{"formula": "ordered In0.2Al0.8P0.5Sb0.2As0.3", "sg": "Cm, monoclinic", "xc": "MACE-MPA-0 (machine-learned potential)", "heat of formation [eV/atom]": -0.40}